DFT results

| compound | space group | system | method | remark | result |
|---|---|---|---|---|---|
| uncovered Mo(110) substrate | - | one impact of a neutral 50 eV Ar atom, 55° off-normal incidence, aimed along a line 1.28 Å from one top-layer Mo atom and 1.59 Å from another, substrate temperature 0 K | r2SCAN molecular dynamics | one trajectory, not a mean | exit energy of the reflected Ar 42.05 eV; final-to-initial energy ratio of scattered Ar 84.1 %; angle between the outgoing direction of the reflected Ar and the surface normal 68 deg; angle between the incoming and outgoing velocity vectors of the reflected argon 57 deg |
| gas-phase adduct of Nb(CH3)3Cl2 with CH3OH preceding protonolysis to Nb(CH3O)(CH3)2Cl2 and CH4 | - | singlet state | PBE0-D3(BJ)//ωB97X-D3(BJ) | not checked against measurements | enthalpy relative to the separated reactants at 298 K -20.2 kJ mol⁻¹ |
| the gas-phase protolysis GeH4 + (CH3)2NNH2 → GeH3NHN(CH3)2 + H2 | - | - | ωB97M-V//ωB97X-D3(BJ) | - | Eckart tunnelling correction κ for the highest-energy TS at 100 °C 4.3; Eckart tunnelling correction κ for the highest-energy TS at 200 °C 2.2; Eckart tunnelling correction κ for the highest-energy TS at 300 °C 1.7; Eckart tunnelling correction κ for the highest-energy TS at 400 °C 1.4 |
| theta-Al2O3 | - | H-vacancy pair (H(i)–Va(Al)), charge +1, spin 3/2, on the Al site with 4 O at a mean 1.77 Å, about Cs symmetry, nucleus: O with 3 Al at 1.75 to 1.85 Å, 2.65 Å from the atom with the most spin, mean of 2 alike | r2SCAN on HSE06 geometries | in a test radical the isotropic part was over 25% off the all-electron value | Fermi contact hyperfine coupling a_iso of ¹⁷O -3.25 MHz; axial component of the ¹⁷O hyperfine tensor, (A∥ − A_iso)/2 -2.23 MHz |
| Hf | P63/mmc | F migration by the interstitial mechanism, in the fastest direction, nearly isotropic, under 1 bar of F2, as if the solution stayed dilute and no compound formed | PBEsol + harmonic transition-state theory on rescaled r2SCAN geometries and vibrations | not checked against measurements; beyond the dilute limit, so only a formal value | log₁₀ of the permeability Φ (atoms m⁻¹ s⁻¹) at 100 °C 45.7; log₁₀ of the permeability Φ (atoms m⁻¹ s⁻¹) at 400 °C 33.4; log₁₀ of the permeability Φ (atoms m⁻¹ s⁻¹) at 800 °C 27.8 |
| initially adsorbate-free TiN(100) slab with O added at an areal density of 5.6 nm⁻² | - | recoil ejection of TiO2 from the surface, E_kick = 16.89 eV away from the surface along its normal, on TiO2 as a whole incl. bridging ligands, single run, 2 Ti-N and 2 O-Ti anchoring bonds, Ti 1.04 Å below the topmost atom, 0.71 nm² cell, 0 K | r2SCAN molecular dynamics | - | largest displacement of any substrate atom when the TiO2 fragment breaks free of the surface 0.31 Å |
| reaction Al(N(CH3)2)(Me-amd)* → Al(Me-amd)* + N(CH3)2* on Al-terminated Ni2Al3(10-11) | - | Me-amd: N,N'-dimethylacetamidinate | RPBE//rev-vdW-DF2 | - | energy barrier for the surface reaction from the adsorbed initial state 0.88 eV |
| reaction Al(CH3O)Cl* → AlCl* + CH3O* on Al-terminated D0₂₃-ZrAl3(110) | - | - | harmonic transition-state theory on RPBE//rev-vdW-DF2 | - | log₁₀ of the forward rate constant k_f (s⁻¹) at 200 °C 4.2; log₁₀ of the forward rate constant k_f (s⁻¹) at 300 °C 5.6; log₁₀ of the forward rate constant k_f (s⁻¹) at 400 °C 6.6; log10(k_rev/s⁻¹) at 300 °C, per site at unit coverages 8.1 |